Computed values

Crystal; Case; Theory; Remark; Result
Sc_Al substitutional defect at the 180° DW on (21-30) in wz-AlN; inversion domain boundary (IDB*) stepping via migration of its kinks, kink spacing 2½ cells, -2% biaxial strain normal to the polar axis, q = 0, 81 Å² of wall per defect; HSE06 on r²SCAN+rVV10 geometries; not checked against measurements; "binding energy between defect and domain wall, Eb > 0 for attraction 0.034 eV; absolute energy difference between the two domains 0.000 eV"
Zr-doped 180° (100) domain wall (Zr on the Hf site) in the polar orthorhombic Pca2_1 phase of Hf0.5Zr0.5O2; wall preserving the tetragonal pattern and polar-layer registry, alternating cation layers stacked along c, defect of charge 0 at (0, 0, 0) in the nonpolar parent cell, one per 51 Å² of wall; r²SCAN on r²SCAN+rVV10 geometries; "not checked against measurements; the fixed cell favours places midway through a step"; binding energy between defect and domain wall, Eb > 0 for attraction 0.007 eV
Ga-doped 180° (010) domain wall (Ga on the Zr site) in the polar orthorhombic Pca2_1 phase of ZrO2; defect at (0, 0, 0) of the nonpolar prototype cell, charge state -1, one per 54 Å² of a Pbca-type wall that reverses the tetragonal pattern and keeps polar-layer registry; LDA on r²SCAN+rVV10 geometries; "not checked against measurements; uncorrected for its images' field, which can attract the wall"; "binding energy between defect and domain wall, Eb > 0 for attraction 0.001 eV; absolute energy difference between the two domains 0.000 eV"
N in place of O at the 180° domain wall on (100) in polar orthorhombic (Pca21) ZrO2; with the tetragonal pattern reversed and the polar layers in register, charge -1, defect at (0.25, 0.25, 0.25) of the non-polar parent's cell, 4-fold O site, one defect per 51 Å² of wall; r²SCAN on r²SCAN+rVV10 geometries; "not checked against measurements; uncorrected for its images' field, which can attract the wall"; "binding energy between defect and domain wall, Eb > 0 for attraction -0.009 eV; absolute energy difference between the two domains 0.003 eV"
Al in place of Zr paired with a vacancy of O at the 180° domain wall on (010) in polar orthorhombic (Pca21) ZrO2; with the tetragonal pattern kept and the polar layers in register, charge +1, defect at (0, 0, 0) and (-0.25, -0.25, 0.25) of the non-polar parent's cell, 3-fold O site, one defect per 54 Å² of wall; HSE06 on r²SCAN+rVV10 geometries; "not checked against measurements; the wall slides freely from some places; uncorrected for its images' field, which can attract the wall"; binding energy between defect and domain wall, Eb > 0 for attraction 1.039 eV
La-doped 180° (010) domain wall (La on the Hf site) in the polar orthorhombic Pca2_1 phase of Hf0.5Zr0.5O2; wall preserving the tetragonal pattern and polar-layer registry, alternating cation layers stacked along c, defect of charge -1 at (0, 0, 0) in the nonpolar parent cell, one per 53 Å² of wall; r²SCAN on r²SCAN+rVV10 geometries; "not checked against measurements; the wall slides freely from some places; uncorrected for its images' field, which can attract the wall"; binding energy between defect and domain wall, Eb > 0 for attraction 0.177 eV
vacancy of O at the head-to-tail 90° domain wall on (011) in polar orthorhombic (Pca21) HfO2; a twin that exchanges b and c, by the operation (a,c,b), charge 0, defect at (0.25, 0.75, 0.75) of the non-polar parent's cell, 3-fold O site, one defect per 74 Å² of wall; r²SCAN on r²SCAN+rVV10 geometries; "not checked against measurements; the wall slides freely from some places"; binding energy between defect and domain wall, Eb > 0 for attraction 0.260 eV
As in place of N at the 180° domain wall on (21-30) in wurtzite GaN; an IDB* with a kink every 2½ cells, whose step moves those kinks, charge 0, one defect per 87 Å² of wall; r²SCAN on r²SCAN+rVV10 geometries; not checked against measurements; "binding energy between defect and domain wall, Eb > 0 for attraction 0.042 eV; absolute energy difference between the two domains 0.000 eV"
Y-doped 180° (010) domain wall (Y on the Hf site) in the polar orthorhombic Pca2_1 phase of Hf0.5Zr0.5O2; with the tetragonal pattern reversed and the polar layers in register, which is locally Pbca, cations ordered in planes that alternate along c, at +1% biaxial strain across the polar axis, charge -1, defect at (0, 0, 0) of the non-polar parent's cell, one defect per 53 Å² of wall; PBEsol on r²SCAN+rVV10 geometries; "not checked against measurements; uncorrected for its images' field, which can attract the wall"; "binding energy between defect and domain wall, Eb > 0 for attraction 0.046 eV; absolute energy difference between the two domains 0.000 eV"
polar orthorhombic Pca2₁ HfO2 with La on an Hf site paired with a vacant O site at the 180° domain wall on (010); for a complex in the +1 charge state at (0, 0, 0) and (0.25, -0.25, 0.25) of the nonpolar parent cell, 3-fold oxygen site, one complex per 53 Å² of Pbca-like wall, tetragonal distortion inverted, polar layers in registry; LDA on r²SCAN+rVV10 geometries; "not checked against measurements; the defect's form is only metastable; a lower form on the path isn't counted; uncorrected for its images' field, which can attract the wall"; binding energy between defect and domain wall, Eb > 0 for attraction -0.038 eV
F-on-O substitutional defect at the 180° ferroelectric domain wall parallel to (11-20) in R3c LiNbO3; on the Y wall with the defect in charge state +1 at (0.625, 0.875, 0.25) of the paraelectric parent's rhombohedral cell, one defect every 82 Å² of wall; LDA on r²SCAN+rVV10 geometries; "not checked against measurements; uncorrected for its images' field, which can attract the wall"; "binding energy between defect and domain wall, Eb > 0 for attraction 0.179 eV; absolute energy difference between the two domains 0.010 eV"
Fe_Al substitutional defect at the 180° DW on (21-30) in wz-AlN; stepped IDB* (a kink each 2½ cells), propagating through movement of those kinks, net defect charge 0, one defect in each 82 Å² of wall; r²SCAN on r²SCAN+rVV10 geometries; not checked against measurements; "binding energy between defect and domain wall, Eb > 0 for attraction 0.018 eV; absolute energy difference between the two domains 0.000 eV"